| compound | space group | system | experiment | theory | result |
|---|---|---|---|---|---|
| LiHfNO | Pmmn | - | - | DFT-LDA | calculated E$_{g}$ (direct) 1.798 eV |
| CdTe (cadmium telluride) | P4$_{2}$/mnm | - | CdTe (F-43m): refractive index = 2.75 (at 1400 nm); CdTe (zincblende, F-43m): electronic permittivity = 7.1 (300 K) | SOGGA11 | mean clamped-ion dielectric constant 6.031; orientationally averaged refractive index in the long-wavelength limit 2.456 |
| Li1 Nb1 Te2 | P6$_{3}$/mmc | - | - | DFT (PBEsol) | lowest optical phonon frequency at Γ (imaginary shown as negative) 36.27 cm-1 |
| F6 Hf1 Mn1 | R$\bar{3}$ | - | - | HSE06 hybrid DFT | V/N 17.5 Å^3/atom |
| Bi1 Cl1 S2 Sr1 | C2/m | - | - | r2SCAN meta-GGA | lattice constant a 13.98 Å; cell parameter along the b axis 4.111 Å; c lattice constant 10.23 Å; calculated density 4.478 g/cm³; mean nearest-neighbour distance 2.734 Å; cell angle beta (conventional cell) 91.72 deg |
| Li2TlPO4 | I-42m | - | - | HISS+SOC | V/N 12.4 Å^3/atom |
| B1 In4 Sb5 | Imm2 | +1% biaxial strain parallel to (001), zero out-of-plane strain | - | rMS-RPBEl | density of electronic states g(E) within roughly 0.2 eV on either side of the Fermi level 0.044 states/eV per atom |
| Br6 Na2 Ru1 | R$\bar{3}$ | - | - | r²SCAN+rVV10 | V/N 27.3 Å^3/atom |